Simulation summary

crystal	case	functional	remark	result
OH/H2O-terminated GaN(0001), with OH on 3/4 and H2O on 1/4 of the topmost Ga atoms	reaction O-H* + RuO4 → O-RuO3(OH)*, 1.05 nm² periodic slab, gas held at 10 Pa	transition-state theory on HSE06-D3(BJ)//r2SCAN+rVV10	r2SCAN+rVV10 missed its lab check on sticking probabilities; a higher saddle may lie on the way; a lower path may exist; its electronic state is in doubt; other bonds change too; the polar slab has an unscreened field; the slab has a lower form	Arrhenius activation energy of the surface reaction starting from the adsorbed state at 250 °C 1.00 eV; log10 of the surface reaction rate constant relative to the adsorbed state, k in s⁻¹, T = 250 °C 1.1; log10 of the reverse rate constant in s⁻¹ at 250 °C 10.7; log10 of the forward turnover frequency in s⁻¹ at 250 °C, neglecting the reverse reaction -6.8
amorphous HfO2 with 6.7 OH per nm², carrying the product of O-H* + MoOF4 → O-MoOF3* + HF	H2 adsorbed, 1.19 nm² cell	r2SCAN+rVV10	not checked against measurements; one patch of a glass that a learned potential made; the precursor's own reaction is doubtful	molecular adsorption energy, E(surface + molecule) − E(surface) − E(molecule) -0.08 eV
clean tungsten (110) surface	pentakis(dimethylamido)tantalum adsorbed on a full inhibitor layer of butanethiol (bound by BuSH → C4H9S* + ½ H2; 6.1 per nm²), less one molecule per cell,, surface cell area 1.48 nm²	r2SCAN+rVV10	the reference layer relaxed to a lower form	smallest separation between an Ta atom of the molecule and an H atom of an inhibitor 3.30 Å; height of the precursor Ta atom above the topmost heavy atom of the undisturbed layer 3.7 Å; adsorbate net charge from Bader analysis 0.02 e
model SiOCH: methylated a-SiO2, 2.8 Si-CH3 nm⁻², 1.4 OH nm⁻²	reaction C3H9Si* + HNMe2 → C5H15NSi + H* (HNMe2 = dimethylamine) at a full inhibitor layer of (dimethylamino)trimethylsilane (bound by SiMe3(NMe2) + H* → SiC3H9* + C2H7N; 0.7 per nm²), 1.45 nm² periodic slab, gas held at 10 Pa	transition-state theory on optB88-vdW//r2SCAN+rVV10	r2SCAN+rVV10 missed its lab check on layers' densities and losses; a higher saddle may lie on the way; one patch of a glass that a learned potential made; the slab may have a lower form	log10 of the net rate per site in s⁻¹ at 150 °C, ignoring competing reactions -9.2; log10 of the net rate per site in s⁻¹ at 250 °C, ignoring competing reactions -7.6; log10 of the net rate per site in s⁻¹ at 350 °C, ignoring competing reactions -6.5; log10 of the net rate per site in s⁻¹ at 450 °C, ignoring competing reactions -5.7
clean TiN(100)	reaction [C4H9S]* + WOCl4 → Cl* + [C4H9S]WOCl3* at a full inhibitor layer of butanethiol (bound by BuSH → C4H9S* + ½ H2; 5.6 per nm²), less one molecule per cell,, 1.78 nm² periodic slab, gas held at 10 Pa	transition-state theory on r2SCAN+rVV10	not checked against measurements; from a constrained structure, not a true saddle; other bonds change too; the adsorbed precursor is ionized, so this holds only at about one per cell; the reference layer relaxed to a lower form; the top may be a constrained point on the way into the layer; with estimated vibrations	Arrhenius activation energy of the surface reaction starting from the adsorbed state at 400 °C 0.51 eV; log10 of the pre-exponential factor for the reaction from the adsorbed state in s⁻¹ at 400 °C 12.2; log10 of the surface reaction rate constant relative to the adsorbed state, k in s⁻¹, T = 400 °C 8.4; log10 of the forward turnover frequency in s⁻¹ at 400 °C, neglecting the reverse reaction 1.8
clean C54-TiSi2(001) surface	reaction C4H10O3P* + H2O → BuPO3H2 + OH* at a full inhibitor layer of butylphosphonic acid (bound by BuPO3H2 → PC4H10O3* + H*; 3.8 per nm²), surface cell area 1.57 nm²	optB88-vdW//r2SCAN+rVV10	r2SCAN+rVV10 missed its lab check on layers' densities and losses; the slab has a lower form	reaction energy with the products still adsorbed, referenced to the separated reactants -0.06 eV; reaction energy including product desorption, relative to the separated reactants 2.93 eV; by-product desorption energy 2.99 eV
clean platinum (111) surface	reaction Hf(NMe2)4 → Hf(NMe2)3* + NMe2* (Hf(NMe2)4 = tetrakis(dimethylamido)hafnium) at a full inhibitor layer of butanal (bound by butanal → C4H7O* + ½ H2; 5.4 per nm²), less one molecule per cell,, 1.67 nm² periodic slab, gas held at 10 Pa	transition-state theory on rev-vdW-DF2//r2SCAN+rVV10	not checked against measurements; from a constrained structure, not a true saddle; the reference layer relaxed to a lower form; with estimated vibrations	log10 of the surface reaction rate constant relative to the adsorbed state, k in s⁻¹, T = 250 °C -17.9
clean ruthenium (0001) surface	reaction Mn(EtCp)2 → C14H17Mn* + H* (by C-H scission; Mn(EtCp)2 = bis(ethylcyclopentadienyl)manganese), surface cell area 1.01 nm²	RPBE//r2SCAN+rVV10	not checked against measurements; other bonds change too; the gas's spin state is unsure	energy of the adsorbed products relative to the separated reactants, with surface annealing -1.25 eV
clean TiC(100)	reaction RuO4 → RuO2* + O* + O*, 1.21 nm² periodic slab, gas held at 10 Pa	transition-state theory on optB88-vdW//r2SCAN+rVV10	r2SCAN+rVV10 missed its lab check on sticking probabilities; a structure isn't fully relaxed; its electronic state is in doubt; the path was followed in a higher electronic state	log10 of the net rate per site in s⁻¹ at 150 °C, ignoring competing reactions -2.3; log10 of the net rate per site in s⁻¹ at 250 °C, ignoring competing reactions 0.7; log10 of the net rate per site in s⁻¹ at 350 °C, ignoring competing reactions 2.7; log10 of the net rate per site in s⁻¹ at 450 °C, ignoring competing reactions 3.8
clean copper (111) surface	reaction Ru(EtCp)2 → C14H17Ru* + H* (by C-H scission; Ru(EtCp)2 = bis(ethylcyclopentadienyl)ruthenium) at a full inhibitor layer of (dimethylamino)dimethyl(octyl)silane (bound by SiMe2(nOct)(NMe2) → SiC12H28N* + ½ H2; 1.3 per nm²), less one molecule per cell,, 1.48 nm² periodic slab, gas held at 10 Pa	transition-state theory on rev-vdW-DF2//r2SCAN+rVV10	not checked against measurements; assumes that the H is carried off; with estimated vibrations	log10 of the net rate per site in s⁻¹ at 150 °C, ignoring competing reactions -4.0; log10 of the net rate per site in s⁻¹ at 250 °C, ignoring competing reactions -3.3; log10 of the net rate per site in s⁻¹ at 350 °C, ignoring competing reactions -2.8
bare Mo(110)	reaction Hf(MeCp)2Me2 → HfC12H13* + H* + CH3* + CH3* (in which further bonds part too; Hf(MeCp)2Me2 = dimethylbis(methylcyclopentadienyl)hafnium), 1.12 nm² cell, gas at 10 Pa	transition-state theory on optB88-vdW//r2SCAN+rVV10	r2SCAN+rVV10 missed its lab check on sticking probabilities; a higher saddle may lie on the way; crowded by its periodic images; other bonds change too; the adsorbed molecule has a nearly broken bond	log10 of the net rate per site in s⁻¹ at 150 °C, ignoring competing reactions 4.1; log10 of the net rate per site in s⁻¹ at 250 °C, ignoring competing reactions 4.1; log10 of the net rate per site in s⁻¹ at 350 °C, ignoring competing reactions 4.0; log10 of the net rate per site in s⁻¹ at 450 °C, ignoring competing reactions 4.0
β-Si3N4(0001) slab with surface densities of 6.0 nm⁻² for Cl and 6.0 nm⁻² for NH	reaction N-H* + RuCp2 → N-Ru(C5H5)* + CpH (RuCp2 = bis(cyclopentadienyl)ruthenium), surface cell area 1.50 nm²	HSE06-D3(BJ)//r2SCAN+rVV10	r2SCAN+rVV10 missed its lab check on barriers; a higher saddle may lie on the way	barrier height measured from the adsorbed state 5.04 eV; ETS relative to the separated reactants 4.53 eV
hydroxylated wurtzite ZnO(0001), with 5.6 bridging OH per nm²	reaction Hf(NMe2)4 → Hf(NMe2)3* + NMe2* (Hf(NMe2)4 = tetrakis(dimethylamido)hafnium) at a full inhibitor layer of butanethiol (bound by BuSH + OH* → C4H9S* + H2O; 5.5 per nm²), 1.44 nm² cell, gas at 10 Pa	transition-state theory on r2SCAN+rVV10	not checked against measurements; from a constrained structure, not a true saddle; the polar slab has an unscreened field; with estimated vibrations	log10 of the pre-exponential factor for the reaction from the adsorbed state in s⁻¹ at 250 °C 7.7; log10 of the surface reaction rate constant relative to the adsorbed state, k in s⁻¹, T = 250 °C -85.7
O-bound bis(tert-butylimido)(dimethylamido)molybdenum fragment from the reaction of Mo(NtBu)2(NMe2)2 with surface O-H (byproduct HNMe2) on amorphous TiO2 having 4.1 OH per nm²	reaction Mo(NtBu)2(NMe2)* + H2 → MoH(NtBu)(NHtBu)(NMe2)* (with further changes of bonds), 1.46 nm² periodic slab, gas held at 10 Pa	transition-state theory on optB88-vdW//r2SCAN+rVV10	not checked against measurements; one patch of a glass that a learned potential made; other bonds change too; the precursor's own reaction is doubtful; with estimated vibrations	log10 of the surface reaction rate constant relative to the adsorbed state, k in s⁻¹, T = 250 °C 5.4
wurtzite-structure (B4) CoO(0001) with 5.7 bridging OH per nm², standing in for the native oxide of cobalt	reaction HfCl4 → HfCl3* + Cl* at a full inhibitor layer of (dimethylamino)trimethylsilane (bound by SiMe3(NMe2) + H* → SiC3H9* + C2H7N; 2.8 per nm²), surface cell area 1.40 nm²	optB88-vdW//r2SCAN+rVV10	not checked against measurements; a product has no bond to the surface, and might desorb; a surface atom is drawn up, over an unknown barrier; this method nearly closes the oxide's gap	reaction energy with the products still adsorbed, referenced to the separated reactants -0.37 eV
non-crystalline RuO2 skin on Ru(0001) carrying 3.8 OH groups per nm² (native oxide of ruthenium, modelled)	HfCl4 adsorbed on a full inhibitor layer of butanethiol (bound by BuSH + OH* → C4H9S* + H2O; 3.8 per nm²), less one molecule per cell,, 1.57 nm² periodic slab, gas held at 10 Pa	transition-state theory on r2SCAN+rVV10	not checked against measurements; its electronic state is in doubt; one patch of a glass that a learned potential made; the reference layer relaxed to a lower form; with estimated vibrations	log10(equilibrium coverage) of the molecularly adsorbed species at 250 °C, as a fraction of sites and with reactions neglected 0.0
bare tetragonal W2N(001), of the β-Mo2N type	reaction Ru(EtCp)2 → C14H17Ru* + H* (by C-H scission, on the surface's metal atoms; Ru(EtCp)2 = bis(ethylcyclopentadienyl)ruthenium), 1.46 nm² cell, gas at 10 Pa	transition-state theory on r2SCAN+rVV10	this method missed its lab check on sticking probabilities; crowded by its periodic images; the adsorbed molecule has a nearly broken bond; the slab has a lower form	Arrhenius activation energy of the surface reaction starting from the adsorbed state at 250 °C 0.14 eV; log10 of the pre-exponential factor for the reaction from the adsorbed state in s⁻¹ at 250 °C 13.3; log10 of the surface reaction rate constant relative to the adsorbed state, k in s⁻¹, T = 250 °C 11.9
a-Si2N2O with mixed termination (1.7 NH2 + 3.4 OH + 3.4 NH per nm²)	reaction N-H* + Mo(PhEt)2 → N-Mo(PhEt)(PhEt·H)* (Mo(PhEt)2 = bis(ethylbenzene)molybdenum), surface cell area 1.18 nm²	optB88-vdW//r2SCAN+rVV10	r2SCAN+rVV10 missed its lab check on barriers; a lower path may exist; crowded by its periodic images; its edge-sharing tetrahedra may be unusually reactive; one patch of a glass that a learned potential made; the slab has a lower form	barrier height measured from the adsorbed state 2.15 eV; ETS relative to the separated reactants 1.01 eV
amorphous Ta2O5 surface with an OH density of 4.7 nm⁻²	reaction [C6H6N]* + MoCl5 → Cl* + [C6H6N]MoCl4* at a full inhibitor layer of aniline (bound by aniline + OH* → C6H6N* + H2O; 3.9 per nm²), 1.27 nm² periodic slab, gas held at 10 Pa	transition-state theory on rev-vdW-DF2//r2SCAN+rVV10	not checked against measurements; from a constrained structure, not a true saddle; its electronic state is in doubt; one patch of a glass that a learned potential made; the adsorbed precursor is ionized, so this holds only at about one per cell; the slab has a lower form; the top may be a constrained point on the way into the layer; the top of the way in, as none of the reaction's own was located; with estimated vibrations	log10 of the forward turnover frequency in s⁻¹ at 400 °C, neglecting the reverse reaction -1.6
amorphous MoO3 with 4.1 OH per nm² (a model of molybdenum's native oxide)	reaction Ru(EtCp)2 → C14H17Ru* + H* (by C-H scission; Ru(EtCp)2 = bis(ethylcyclopentadienyl)ruthenium) at a full inhibitor layer of 3-hexyne (bound by hexyne + H* → C6H11*; 2.7 per nm²), 1.46 nm² cell	r2SCAN+rVV10	not checked against measurements; one patch of a glass that a learned potential made	reaction energy with the products still adsorbed, referenced to the separated reactants -0.19 eV
amorphous InGaZnO4 surface with an OH density of 6.9 nm⁻²	reaction MoF6 → MoF5* + F* (with one of the surface's O pulled off it and onto the Mo), 1.16 nm² periodic slab, gas held at 10 Pa	transition-state theory on HSE06-D3(BJ)//r2SCAN+rVV10	r2SCAN+rVV10 missed its lab check on sticking probabilities; a lower, reacted state exists; an approximate top, which may be no true saddle; includes a rearrangement of the surface; one patch of a glass that a learned potential made; other bonds change too; the saddle covers only part of the step; the saddle may be that of another motion; the slab has a lower form; with estimated vibrations	log10 of the forward turnover frequency in s⁻¹ at 250 °C, neglecting the reverse reaction 4.2
hydrogen-terminated 4H-SiC(0001) surface with one H bonded to each topmost Si	reaction Si-H* + Hf(MeCp)2Me(OMe) → Si-Hf(MeCp)2(OMe)* + CH4 (Hf(MeCp)2Me(OMe) = methoxo(methyl)bis(methylcyclopentadienyl)hafnium), 0.98 nm² periodic slab, gas held at 10 Pa	transition-state theory on r2SCAN+rVV10	not checked against measurements; on the hexagonally stacked one of this polytype's two terraces	Arrhenius activation energy of the gaseous product's desorption step, 250 °C 0.08 eV; log10 of the prefactor of desorption of the gaseous product in s⁻¹ at 250 °C 13.7; log10 of the first-order rate constant for desorption of the gaseous product in s⁻¹ at 250 °C 13.0
Si(100)-(2×1), with one OH and one H on each dimer, and every OH on the same side of the row	reaction O-H* + Hf(MeCp)2Me(OMe) → O-Hf(MeCp)2Me* + MeOH (Hf(MeCp)2Me(OMe) = methoxo(methyl)bis(methylcyclopentadienyl)hafnium), 1.18 nm² cell, gas at 10 Pa	transition-state theory on ωB97M-V//r2SCAN+rVV10	r2SCAN+rVV10 missed its lab check on sticking probabilities	Arrhenius activation energy of the surface reaction starting from the adsorbed state at 250 °C 0.43 eV; log10 of the surface reaction rate constant relative to the adsorbed state, k in s⁻¹, T = 250 °C 7.4; log10 of the reverse rate constant in s⁻¹ at 250 °C 5.4; log10 γ (γ = reaction probability per collision) at 250 °C -2.9